## La3ONSe2 in No. 12, calculated at 600 K
r²SCAN results
κ-weighted median phonon group velocity for transport along the most conductive direction: 1.6 km s⁻¹
median τ of heat-carrying phonons along the κ_max direction: 3.4 ps

## InNaO2 in No. 166, calculated at 600 K
r²SCAN results
median speed of heat-carrying phonons along the lowest-κ direction: 2.4 km s⁻¹
median τ of heat-carrying phonons along the direction of lowest κ: 7.5 ps

## alpha-AlNaO2, calculated at 600 K
r²SCAN results
median speed of heat-carrying phonons along the lowest-κ direction: 4.0 km s⁻¹
median τ of heat-carrying phonons along the direction of lowest κ: 2.8 ps

## AgYSrSe2S in No. 63, calculated at 300 K
r²SCAN results
κ-weighted median phonon group velocity for transport along the most conductive direction: 1.6 km s⁻¹
median τ of heat-carrying phonons along the κ_max direction: 5.6 ps

## Zr2TeS3 in No. 12, calculated at 300 K
r2SCAN+rVV10 results
median speed of heat-carrying phonons along the lowest-κ direction: 1.3 km s⁻¹
median τ of heat-carrying phonons along the direction of lowest κ: 44 ps

## VO5P in No. 85, calculated at 600 K
r2SCAN+rVV10 results
median speed of heat-carrying phonons along the lowest-κ direction: 2.0 km s⁻¹
median τ of heat-carrying phonons along the direction of lowest κ: 3.5 ps

## NaP4N7 in No. 15, calculated at 600 K
r²SCAN results
κ-weighted median phonon group velocity for transport along the most conductive direction: 4.1 km s⁻¹
median τ of heat-carrying phonons along the κ_max direction: 4.9 ps

## As2P in No. 12, calculated at 600 K
r2SCAN+rVV10 results
median speed of heat-carrying phonons along the lowest-κ direction: 1.1 km s⁻¹
median τ of heat-carrying phonons along the direction of lowest κ: 16 ps

## TaN in I41md, at 600 K
r²SCAN results
median speed of heat-carrying phonons along the lowest-κ direction: 2.1 km s⁻¹
median τ of heat-carrying phonons along the direction of lowest κ: 68 ps

## Sb2AsSe2 in No. 12, calculated at 300 K
r2SCAN+rVV10 results
median speed of heat-carrying phonons along the lowest-κ direction: 1.1 km s⁻¹
median τ of heat-carrying phonons along the direction of lowest κ: 23 ps

## Ni4MgO8 in No. 166, calculated at 600 K
r2SCAN+U results
median speed of heat-carrying phonons along the lowest-κ direction: 2.6 km s⁻¹
median τ of heat-carrying phonons along the direction of lowest κ: 13 ps

## ZnFrI3 in No. 36, calculated at 300 K
r2SCAN+rVV10 results
κ-weighted median phonon group velocity for transport along the most conductive direction: 0.79 km s⁻¹
median τ of heat-carrying phonons along the κ_max direction: 3.9 ps

## O3-type CrNaS2, calculated at 600 K
r²SCAN results
κ-weighted median phonon group velocity for transport along the most conductive direction: 2.4 km s⁻¹
median τ of heat-carrying phonons along the κ_max direction: 2.4 ps

## PtNiO4 in No. 65, calculated at 600 K
r2SCAN+U results
median speed of heat-carrying phonons along the lowest-κ direction: 2.0 km s⁻¹
median τ of heat-carrying phonons along the direction of lowest κ: 8.2 ps

## VCuO4 in No. 74, calculated at 300 K
r2SCAN+rVV10 results
median speed of heat-carrying phonons along the lowest-κ direction: 2.2 km s⁻¹
median τ of heat-carrying phonons along the direction of lowest κ: 5.3 ps

## Sr2BN2I in No. 11, calculated at 300 K
r²SCAN results
median speed of heat-carrying phonons along the lowest-κ direction: 1.1 km s⁻¹
median τ of heat-carrying phonons along the direction of lowest κ: 12 ps

## Al2CaTe4 in No. 125, calculated at 300 K
r2SCAN+rVV10 results
median speed of heat-carrying phonons along the lowest-κ direction: 1.4 km s⁻¹
median τ of heat-carrying phonons along the direction of lowest κ: 10 ps

## Ba2Ca2Sb2O in I4/mmm, at 300 K
r2SCAN+rVV10 results
median speed of heat-carrying phonons along the lowest-κ direction: 1.5 km s⁻¹
median τ of heat-carrying phonons along the direction of lowest κ: 22 ps

## LaZn3As3 in Pnma, at 300 K
r²SCAN results
κ-weighted median phonon group velocity for transport along the most conductive direction: 1.6 km s⁻¹
median τ of heat-carrying phonons along the κ_max direction: 8.6 ps

## AgYSrTe3 in No. 62, calculated at 300 K
r2SCAN+rVV10 results
median speed of heat-carrying phonons along the lowest-κ direction: 1.4 km s⁻¹
median τ of heat-carrying phonons along the direction of lowest κ: 24 ps

## Bi2GdO4I in No. 123, calculated at 600 K
r²SCAN results
median speed of heat-carrying phonons along the lowest-κ direction: 1.5 km s⁻¹
median τ of heat-carrying phonons along the direction of lowest κ: 20 ps

## AlSiSe in No. 166, calculated at 600 K
r2SCAN+rVV10 results
κ-weighted median phonon group velocity for transport along the most conductive direction: 2.5 km s⁻¹
median τ of heat-carrying phonons along the κ_max direction: 16 ps

## SnPt2O6 in No. 12, calculated at 600 K
r2SCAN+rVV10 results
median speed of heat-carrying phonons along the lowest-κ direction: 1.2 km s⁻¹
median τ of heat-carrying phonons along the direction of lowest κ: 24 ps

## KFeSe2 in C2/c, at 300 K
r2SCAN+rVV10 results
median speed of heat-carrying phonons along the lowest-κ direction: 1.1 km s⁻¹
median τ of heat-carrying phonons along the direction of lowest κ: 6.2 ps

## RhPtCa2O6 in No. 12, calculated at 600 K
r²SCAN results
median speed of heat-carrying phonons along the lowest-κ direction: 2.3 km s⁻¹
median τ of heat-carrying phonons along the direction of lowest κ: 9.2 ps

## CrBaP2O7 in No. 2, calculated at 300 K
r2SCAN+U results
median speed of heat-carrying phonons along the lowest-κ direction: 1.5 km s⁻¹
median τ of heat-carrying phonons along the direction of lowest κ: 8.2 ps

## PtSe2 in No. 166, calculated at 600 K
r2SCAN+rVV10 results
median speed of heat-carrying phonons along the lowest-κ direction: 1.1 km s⁻¹
median τ of heat-carrying phonons along the direction of lowest κ: 44 ps

## AlScCa2S5 in No. 36, calculated at 600 K
r²SCAN results
median speed of heat-carrying phonons along the lowest-κ direction: 1.7 km s⁻¹
median τ of heat-carrying phonons along the direction of lowest κ: 1.7 ps

## VP2S6 in No. 1, calculated at 300 K
r2SCAN+rVV10 results
median speed of heat-carrying phonons along the lowest-κ direction: 1.9 km s⁻¹
median τ of heat-carrying phonons along the direction of lowest κ: 29 ps

## AlTi3C2 in No. 194, calculated at 600 K
r²SCAN results
median speed of heat-carrying phonons along the lowest-κ direction: 2.4 km s⁻¹
median τ of heat-carrying phonons along the direction of lowest κ: 6.1 ps

## Cr2Te2BrCl in No. 25, calculated at 300 K
r2SCAN+rVV10 results
median speed of heat-carrying phonons along the lowest-κ direction: 1.2 km s⁻¹
median τ of heat-carrying phonons along the direction of lowest κ: 74 ps

## Sc2Se3 in No. 166, calculated at 300 K
r2SCAN+rVV10 results
κ-weighted median phonon group velocity for transport along the most conductive direction: 1.9 km s⁻¹
median τ of heat-carrying phonons along the κ_max direction: 12 ps